Calculated properties

Pt4BC [I4/mmm] | LDA (VWN) | density of electronic states g(E) within roughly 0.2 eV on either side of the Fermi level 0.314 states/eV per atom
Ge5Se2Te3 [R-3m], at 1 GPa | PET-OMat-S (machine-learned potential) | cell volume per atom 24.8 Å³/atom
defect chalcopyrite cadmium gallium telluride, -2% biaxial strain parallel to (100) | HSE06@PBE | theoretical band gap 1.63 eV
TiSiC2 [R3m] | LDA (VWN) | theoretical smallest direct gap 1.325 eV
AgBiSbI [R3m] | LDA | ΔEf -0.19 eV atom⁻¹
MgHgSe2 [R3m], +0.8% biaxial strain parallel to (0001) | MACE-MPA-0 (machine-learned potential) | lowest Γ-point phonon frequency excluding acoustic modes (imaginary reported as negative) 37.48 1/cm
elpasolite CLLC, strained +2.25% in shear between [001] and [110] | r2SCAN (remark: without LO-TO splitting) | highest optical phonon frequency at Γ 275 1/cm
FeCo2NiB2 [Cm] | PET-OMat-S (machine-learned potential) | lowest Γ-point phonon frequency excluding acoustic modes (imaginary reported as negative) 126.5 1/cm